First-principles data

| Formula | Space group | Case | Theory | Remark | Result |
|---|---|---|---|---|---|
| ligand dissociation step Ir(acac)2* → Ir(acac)* + acac* over Ir(211) | - | acac: acetylacetonate | RPBE//rev-vdW-DF2 | the saddle is mainly another motion than the bond's breaking | transition-state energy relative to the adsorbed reactant 0.57 eV |
| CH3CH(CH)CH3 adsorbed on Al/Ni-terminated NiAl(110) | - | - | rev-vdW-DF2 | - | d<sub>min</sub>(C–Ni), adsorbate C to surface Ni 2.00 angstrom; d<sub>min</sub>(C–Al), adsorbate C to surface Al 2.02 angstrom; d<sub>min</sub>(H–Ni), adsorbate H to surface Ni 1.75 angstrom; d(C–H) in the adsorbate 1.16 angstrom; max. C-C bond length (adsorbate) 1.54 angstrom |
| transition state of the first step in aqueous-phase Ge-O cleavage of the GeO<sub>2</sub> model compound GeCl<sub>2</sub>(OH)-OGeH<sub>3</sub> by F⁻ | - | 3 further explicit waters, etchant at 1 mol/L, associative path; at this point: Ge-F forms | ωB97M-V/SMD//B3LYP-D4 | - | WBI(Ge–O_leaving) 0.81; IAO partial charge of the central Ge 1.43 e; IAO atomic charge on the departing O atom -0.91 e; Wiberg bond order of the Ge–F bond being formed 0.09 |
| amorphous Ga<sub>2</sub>O<sub>3</sub> | - | Ga atom (with a share of the trapped electrons; neighbours O at 1.87, 1.87 and 1.97 Å; nearest metal Ga at 2.45 Å; 1.27 Å from the defect) at an O vacancy (charge 0; the missing O was bonded to 3 Ga; nearest metals Ga at 1.3 Å, Ga at 1.7 Å, Ga at 3.0 Å, Ga at 3.2 Å and Ga at 3.3 Å) | HSE06 on r²SCAN geometries | such values missed their lab check; a learned potential made the glass; includes a lasting rearrangement of the glass | C_Q(⁷¹Ga) 21.8 MHz; η<sub>Q</sub> 0.60 |
| bare Cu(111) | - | full inhibitor layer of phenylphosphonic acid (bound by PhPO3H2 → PC6H6O3* + ½ H2), 1.48 nm² cell, 4.7 molecules per nm² | RPBE//r²SCAN+rVV10 | r2SCAN+rVV10 missed its lab check on layers' densities and losses | mean ΔE<sub>rxn</sub> per molecule 0.58 eV; ΔE<sub>r</sub> of re-attaching the weakest-held molecule 2.27 eV |
| one Li atom on free-standing monolayer 1H-MoS2 with Nb in place of one Mo | - | - | HSE06+rVV10 on r²SCAN+rVV10 geometries | not checked against measurements | penetration barrier through the sheet from the landing site 5.33 eV |
| 4H-SiC | - | F incorporated on the C sublattice (F<sub>C</sub>), C_k site, net magnetic moment 0 μB when the charge is +1 and 1 μB when it is 0 | DD-r²SCAN | - | ΔQ in the one-dimensional configuration coordinate diagram (+1/0) 2.04 amu^½ Å; peak atomic displacement for the +1/0 charge-state pair 0.31 angstrom |
| TiN(111) with a full monolayer of O at the next-layer N lattice sites and 1/3 ML H bonded to O | - | reaction O-H* + MoOCl4 → O-MoOCl3* + HCl, lateral cell area: 0.93 nm² | rev-vdW-DF2//r²SCAN+rVV10 | r2SCAN+rVV10 missed its lab check on barriers; a lower path may exist | TS energy relative to separated reactants -0.90 eV |
| unsupported (111) nanosheet comprising 5 cationic layers of orthorhombic Pca21-HfO<sub>2</sub> | - | polar along c, each face carrying 2 H<sub>2</sub>O per 45 Å² surface cell | r²SCAN on r²SCAN+rVV10 geometries | not checked against measurements; includes the effect of the field from its faces' net charge | surface excess energy per unit area relative to the parent crystal and gaseous H<sub>2</sub>O at 0 K, averaged over both sides 0.474 J/m²; excess energy over the bulk monoclinic (P21/c) polymorph and free H<sub>2</sub>O molecules at 0 K 194.7 meV per cation |
| cluster of 3 tantalum atoms on an octahedrally coordinated (1T) HfS<sub>2</sub> monolayer | - | lowest-energy structure found, unreacted with the surface | rev-vdW-DF2 | the same calculation in r2SCAN+rVV10 missed its lab check; a much lower form may have been missed; rests on an intact structure that is metastable against reacting with the surface | island binding energy per atom with respect to well-separated adatoms (> 0 if bound) 0.01 eV; energy required to detach a single atom from the cluster onto the bare surface as an isolated adatom 0.88 eV; formation energy per atom with respect to bulk metal 2.77 eV; per-atom atomization energy of the supported cluster, to free atoms and the bare surface 5.48 eV |
| free-standing wz-GaN(10-10) (bulk space group P6_3mc, thickness of 6 cation layers) | - | 2×1 in-plane cell, uptake of 3 H<sub>2</sub>O per face per 33 Å² | LDA on r²SCAN+rVV10 geometries | not checked against measurements | relative energy (bulk P63mc wurtzite plus free H<sub>2</sub>O at 0 K set to zero) -199.1 meV per cation |
| 1T-PdTe<sub>2</sub> | - | r2SCAN lattice parameters and atomic positions | r²SCAN + Boltzmann transport with a constant mean free path | this method missed its lab check; without dispersion, so weakly bound layers or chains may lie too far apart | ordinary Hall effect (OHE) coefficient in a weak a-axis magnetic field at 295 K (negative for electrons) -4.39 ×10⁻¹⁰ m³/C; ordinary weak-field Hall coefficient at 295 K with the field along the c axis (negative for electron-like carriers) -4.77 ×10⁻¹⁰ m³/C; direction-averaged ordinary low-field Hall coefficient R<sub>H</sub> at 295 K (negative for electrons) -4.51 ×10⁻¹⁰ m³/C |
| polar orthorhombic (Pca21) HfO2 with Al on 6.25% of the cation sites, Y on 6.25% of the cation sites and compensating vacancies on 3.12% of the O sites | - | stress-free, one quasi-random Hf28Al2Y2O62 cell | PBEsol | the polar phase is strongly distorted | tr(ε^S)/3 (static, relative) 28.3; ε<sub>a</sub> at fixed strain (static, long axis) 20.4; static dielectric constant along b at fixed strain 29.4; static dielectric constant along the polar c axis at fixed strain 35.3 |
| gas-phase dissociative ionization e⁻ + SiH(NsBu2) → SiH + NsBu2⁺ (rearranged) + 2 e⁻ | - | - | ωB97M-V//ωB97X-D3(BJ) | not checked against measurements | thermochemical threshold at 0 K 8.51 eV |
| the reaction Si3H8* → SiH3SiH2* + SiH3* on Si-terminated TaSi2(10-12) precovered with 9.2 Cl per nm² | - | 1.53 nm² cell | r²SCAN+rVV10//rev-vdW-DF2 | not checked against measurements; the surface itself rearranges; it may split as it lands; the layer rearranges into a higher form than its reference, and a lower one may exist; may include a further rebuilding of the surface; the layer is metastable | reaction energy relative to isolated adsorbed species, without coadsorbate interactions 1.44 eV |
| gaseous RuH(CO)3 | - | name: tricarbonylhydridoruthenium | binary-encounter-Bethe (BEB) theory on Hartree-Fock orbitals with an ωB97M-V threshold | not checked against measurements; Hartree-Fock's electronic state may differ from DFT's | k<sub>iz</sub> (Maxwellian, T<sub>e</sub> = 2 eV) 3e-16 m³/s; k<sub>iz</sub> (Maxwellian, T<sub>e</sub> = 3 eV) 2.3e-15 m³/s; k<sub>iz</sub> (Maxwellian, T<sub>e</sub> = 5 eV) 1.5e-14 m³/s; k<sub>iz</sub> (Maxwellian, T<sub>e</sub> = 10 eV) 7.9e-14 m³/s |
| polar orthorhombic (Pca21) ZrO2 with Y on 12.5% of the cation sites, Ti on 6.25% of the cation sites and compensating vacancies on 3.12% of the O sites | - | stress-free, one quasi-random Zr26Y4Ti2O62 cell, lowest unconstrained path found for polarization reversal in 32 formula units | HSE06 on r²SCAN+rVV10 geometries | not checked against measurements; the polar phase is strongly distorted | energy barrier to polarisation reversal, ΔE<sub>b</sub> 54.2 meV per formula unit |
| aqueous cleavage of the Si-O bond of Si(OH)-O at a corner of the cage Si4O6, whose other corners bear H (a cluster model of SiO2) by HF | - | microsolvated by 3 extra waters, 1 mol/L etchant, associative route | LC-ωPBE-D3(BJ)/SMD//B3LYP-D4 | this method missed its lab check; in ωB97M-V/SMD it lies below a neighboring minimum, so is no barrier from that side | ΔG‡ of the second TS (Si–O scission with H transfer, 25 °C) measured from the separated reactants 25.0 kJ/mol |
| pristine am-InGaZnO<sub>4</sub> surface | - | O atom (bonded to Ru, and to Ga of the surface) of intact adsorbed RuO4, adsorbate coverage of 0.86 per nm² | r²SCAN ΔSCF on r²SCAN+rVV10 geometries | its lab check passed, but had no case like this; one small patch, and a learned potential made the glass | initial-state contribution to the substrate-referenced oxygen 1s binding-energy shift 1.81 eV |
| AlCl3 adsorbed on chlorinated α-Al2O3(0001), with 5.1 terminal Cl and 5.1 bridging OH per nm² | - | coverage 0.73 per nm², intact | r²SCAN+rVV10 | - | d<sub>min</sub>(Al_ads-Cl_surf) 2.31 angstrom; length of the shortest O-H···Cl H-bond, measured from the surface H atom to the acceptor 2.16 angstrom; largest Al-Cl bond length change upon adsorption 0.064 angstrom |
| HNMe2 adsorbed on bare α-MoO3(010) | - | adsorbed as the whole molecule, 0.77 per square nanometre | HSE06-D3//r²SCAN+rVV10 | the gap nearly closes, so it's sensitive to the cell and method | adsorption energy (negative if bound) -0.18 eV |
| aqueous cleavage of the Si-N bond of Si(SiH3)(NH2)2-NHSiH3 (a cluster model of silicon-rich nitride) by water (helped by H3PO4) | - | microsolvated by 3 extra waters, 1 mol/L etchant, associative route | ωB97M-V/C-PCM//B3LYP-D4 | this method missed its lab check; probably overstates the barrier, as another protonated group would leave first; ωB97M-V's Si-N barriers are far below those from measured etch rates | ΔG‡(25 °C, largest rise from reactants or any earlier minimum, incl. off-path) 63.7 kJ/mol; log10 of the per-bond transition state theory rate in s⁻¹ at 25 °C in 1 M etchant 1.6 |
| wurtzite AlN | - | Al on the N site (Al<sub>N</sub>), charge +3, spin 1/2, about C1 symmetry, nucleus: Al with 3 N at 1.79 to 1.94 Å and 1 Al at 2.31 Å, 2.31 Å from the atom with the most spin | r²SCAN on HSE06 geometries | this charge is never the stable one | ²⁷Al C<sub>Q</sub> -18.1 MHz; spin density integrated over the atom's Voronoi cell 0.186 electrons |
| gas-phase reaction Te(NEtMe)2 → Te(NHMe)(NEtMe) + C2H4 | - | - | PBE0-D3(BJ) | not checked against measurements | reaction enthalpy at 298 K 93.5 kJ/mol; entropy change of the reaction at 298 K and 1 bar 175 J/(mol K) |
| amorphous In<sub>2</sub>O<sub>3</sub> | - | O atom (bonded to 4 In; to 3 In without the defect; 2.95 Å from the defect) at an O vacancy holding one H (charge +1; as H on metal; the missing O was bonded to 3 In; nearest metals In at 2.2 Å, In at 2.2 Å, In at 2.3 Å, In at 3.8 Å and In at 3.8 Å) | r2SCAN | not checked against measurements; a learned potential made the glass; without the cell's charged background, about 0.2 eV higher per unit of positive charge; with the core hole its sign may differ | O 1s BE shift (initial state only) vs. mean O BE of the defect-free film 0.17 eV; O 1s binding energy shift in the initial-state approximation, relative to the same atom without the defect 0.23 eV |
| Mo<sub>3</sub>Al(111) surface | Pm-3n, No. 223 | outer planes as cut: Mo3/Al/Mo3/Al at depths of 0.0/0.7/1.4/2.1 Å | optB88-vdW//rev-vdW-DF2 | not checked against measurements | surface energy σ (at mid-range chemical potentials) 3.36 J/m² |
| Ga-Zn-O in the amorphous phase (Ga:Zn at. ratio 1:5) | - | O atom (bonded to 4 Zn; 2.91 Å from the defect) at an O vacancy holding one H (charge +1; as H on metal; the missing O was bonded to 4 Zn; nearest metals Zn at 1.8 Å, Zn at 1.9 Å, Zn at 1.9 Å, Zn at 2.7 Å and Ga at 3.8 Å) | LAK on r²SCAN geometries | such values missed their lab check; a learned potential made the glass | ¹⁷O NMR quadrupolar coupling parameter C_Q -1.83 MHz |
| gas-phase reaction AuMe3(NMe3) → AuMe3 + NMe3 | - | - | a collision-limit estimate on ωB97M-V//PBE0-D3(BJ) | not checked against measurements | upper-bound log10 k(p→∞) at 200 °C, with k in s⁻¹ 5.8; upper-bound log10 k(p→∞) at 300 °C, with k in s⁻¹ 8.0; upper-bound log10 k(p→∞) at 400 °C, with k in s⁻¹ 9.6 |
| Si-I | - | Zr interstitial (Zr<sub>i</sub>), charge 0, spin 1, about C3v symmetry, nucleus: Si with 4 Si at 2.31 to 2.49 Å and 1 Zr at 2.48 Å, 2.48 Å from the atom with the most spin | HSE06 | the ground state is unsure; not fully relaxed; the isotropic part lacks core polarization | ²⁹Si A-tensor principal component of least magnitude 9.96 MHz; median-magnitude eigenvalue of A(²⁹Si) 11.2 MHz; ²⁹Si A-tensor eigenvalue of greatest magnitude 11.2 MHz |
| MoO/Mo<sub>3</sub>Si(110) (Si-terminated) | - | - | optB88-vdW//rev-vdW-DF2 | the same calculation in rev-vdW-DF2 missed its lab check | ΔE<sub>f</sub> (vs. Mo(s), H<sub>2</sub>O(g), H<sub>2</sub>(g)) -0.20 eV |
| bcc Mo(110) / one sheet of 2H-MoS2 / bcc Mo(110) junction | - | bottom-up order, 6:5:6 commensurate surface cells, strain magnitude ≤ 1.5%, twist of 19° then 19° between successive close-packed rows, sheet zigzag rows taken as its close-packed rows | r²SCAN+rVV10 | an idealized interface | σ<sub>Bader</sub>(Mo, bottom) 3.9 e/nm²; net Bader charge per area of the 2H-MoS2 -7.8 e/nm²; net Bader charge of the upper Mo normalised to interface area 3.9 e/nm² |
| the aqueous oxidation of the Si-H bond of Si(GeH3)2(SiH3)-H (a cluster model of SiGe) by H2O2 | - | 3 further explicit waters, etchant at 1 mol/L, multistep oxidation | ωB97M-V/SMD//B3LYP-D4 | this method missed its lab check | maximum Gibbs energy rise from the reactants or any minimum to a later transition state at 25 °C 144.3 kJ/mol; log10 of the per-bond transition state theory rate in s⁻¹ at 25 °C in 1 M etchant -12.5; common logarithm of the per-bond second-order rate constant k<sub>2</sub> in L mol⁻¹ s⁻¹ (Eyring theory, 25 °C, infinite dilution) -12.5 |